fcc scandium dihydride, (110) surface, film thickness 10.0 Å; LDA; work function Φ: 2.6 eV
FeB-type hafnium monosilicide (space group #62), (100) surface, film thickness 13.8 Å; optB88-vdW; work function Φ: 3.1 eV